{"compound": "indium vacancy near the Al2O3/In0.5Ga0.5As(110) interface", "system": "in In0.5Ga0.5As, 2.6 Å off interface 2, lower face (110) of In0.5Ga0.5As against Al2O3, bonded to 4 As", "method": "DFT-HSE06", "remark": "one site in one model; the defect moves or rebonds away from this site; this method missed its lab check", "A_iso(75As) of the atom with the highest spin population, q = +2 [MHz]": 295.2}